First-principles data

compound  system  functional  remark  mean static relative permittivity at constant strain  smallest eigenvalue of the static εr tensor at zero strain change  intermediate principal clamped static permittivity ε^S  maximum principal value of the clamped static dielectric tensor (constant strain)
tetragonal (P42/nmc) ZrO2 with Sm on 18.8% of the cation sites and compensating vacancies on 4.69% of the O sites  stress-free, one quasi-random Zr26Sm6O61 cell  LDA  the same calculation in r2SCAN+rVV10 missed its lab check; the cell is held, and may deform if free; nearer to cubic than to tetragonal  32.7  29.6  33.1  35.4